With LAK on r2SCAN geometries, we obtain for an O atom (bonded to 4 In and 1 Zn; to 3 In and 1 Zn without the defect; 3.93 Å from the defect) at interstitial H (charge -1; as a hydroxyl; nearest metals In at 2.6 Å, In at 2.8 Å, In at 2.8 Å, In at 2.8 Å and In at 3.2 Å) in In-Zn-O in the amorphous phase (In:Zn at. ratio 2:1) (remark: such values missed their lab check; a learned potential made the glass; it may ionize in a larger cell; metals trap two of the electrons, and in HSE06 such forms are almost never as stable as charge +1; includes a lasting rearrangement of the glass) a ¹⁷O quadrupole coupling constant (C_Q) of 1.97 MHz.
Calculations on an O atom (bonded to 2 Ga and 1 Zn at 1.82 to 2.06 Å) in amorphous Ga-Zn oxide (Ga:Zn = 2:1) (defect-free, quenched sample 8) with HSE06 on r2SCAN geometries (remark: such values missed their lab check; a learned potential made the glass; the sign means little, as η is near 1) yield a ¹⁷O quadrupole coupling constant (C_Q) of -5.52 MHz.